Computed values

r2SCAN, of the electrons alone, at long wavelengths predicts that tetragonal lanthanum vanadate in I41/amd, #141 has a real part of the refractive index of 1.978 and a double refraction of 0.207.

r2SCAN, of the electrons alone, at long wavelengths gives NaBaFeH7 in C2221, #20 a real part of the refractive index of 1.861 and a double refraction of 0.014.

r2SCAN, of the electrons alone, at long wavelengths predicts that KTaOF4 in Immm has a real part of the refractive index of 1.505 and a double refraction of 0.288.

r2SCAN, of the electrons alone, at long wavelengths predicts that Ca3Sc2Ti3O12 in P1, #1 has a real part of the refractive index of 2.256 and a double refraction of 0.065.

r2SCAN, of the electrons alone, at long wavelengths predicts that Cs2Na3(CN2)2(N3) in Fmmm has a real part of the refractive index of 1.700 and a double refraction of 0.055.

PBEsol, of the electrons alone, at long wavelengths gives Ac2MgZrO6 in P21/c, #14 a real part of the refractive index of 2.193 and a double refraction of 0.022.

r2SCAN, of the electrons alone, at long wavelengths predicts that K2Na(IO3)3 in P3c1 has a real part of the refractive index of 1.793 and a double refraction of 0.109.

r2SCAN, of the electrons alone, at long wavelengths predicts that ScInF6 in Fm-3m, #225 has a real part of the refractive index of 1.430 and a double refraction of 0.000.

r2SCAN, of the electrons alone, at long wavelengths gives Sr2LuSbO6 in R-3 a real part of the refractive index of 1.940 and a double refraction of 0.024.

r2SCAN, of the electrons alone, at long wavelengths predicts that sodium permanganate in I41/a, #88 has a real part of the refractive index of 1.816 and a double refraction of 0.069.

r2SCAN, of the electrons alone, at long wavelengths predicts that Cs2Li2ZrTe4 in C2/m, #12 has a real part of the refractive index of 2.632 and a double refraction of 0.681.

In experiments on NaOH (orthorhombic, Cmcm), the refractive index is 1.47 (at 589 nm, middle principal value). r2SCAN, of the electrons alone, at long wavelengths predicts that NaOH in R3m has a real part of the refractive index of 1.480 and a double refraction of 0.032.